Calculated properties

Mg2LaNi (Cmcm), (001) facet, 4.1 Å film by r²SCAN (remark: doubtful: it includes the strain energy of another functional's geometry) => γ_surf 1.0 J/m^2
Ba2AlAs (Amm2), (010) facet, 7.6 Å film by GGA-PBE => γ_surf 0.6 J/m^2
cubic AlN (F-43m), (110) facet, 7.7 Å film by WC (remark: doubtful: it includes the strain energy of another functional's geometry) => γ_surf 2.5 J/m^2
W3GeSi5 (C2), (001) facet, 19.9 Å film by LAK (remark: doubtful: it includes the strain energy of another functional's geometry) => γ_surf 1.9 J/m^2